{"compound": "La3TeS2Br3", "space_group": "P21/m, No. 11", "method": "r²SCAN+D4", "weight loss as bromine in the first decomposition step [%]": 18.8}